Calculated properties

formula, system, theory, remark, "energy gain on adsorption of an isolated atom, E(slab) + E(free atom) − E(adatom/slab) [eV]"
individual In atom on an uncovered InP(110) substrate, before reaction with the surface, rev-vdW-DF2, the same calculation in r2SCAN+rVV10 missed its lab check, 1.98
a single Cu adatom on bare monoclinic WO3(001), unreacted with the surface, PBEsol, the same calculation in r2SCAN+rVV10 missed its lab check, 3.54
a single Pt adatom on bare RuAl(110), unreacted with the surface, PBEsol, the same calculation in r2SCAN+rVV10 missed its lab check; the program warned about an electronic state, 6.08
"a single Sb adatom on Ru(0001), with a quarter layer of O in hcp hollows (2×2)", unreacted with the surface, PBEsol, the same calculation in r2SCAN+rVV10 missed its lab check, 4.39
single Pd adatom supported on a MoSe₂ monolayer sheet, before reaction with the surface, PBEsol, the same calculation in r2SCAN+rVV10 missed its lab check, 2.59
single Au adatom on bare rutile TiO2(110), before reaction with the surface, PBEsol, the same calculation in r2SCAN+rVV10 missed its lab check; depends on the slab's thickness, 0.82
tin adatom on silver (111), before reaction with the surface, PBEsol, the same calculation in r2SCAN+rVV10 missed its lab check; the program warned about an electronic state, 3.19
single Mg atom adsorbed on Mo(110) precovered with a (2×1) half monolayer of O in threefold hollows, allowing chemical reaction with the surface, RPBE, "the same calculation in r2SCAN+rVV10 missed its lab check; it reacts with the surface, and a lower structure may well be missing", 1.41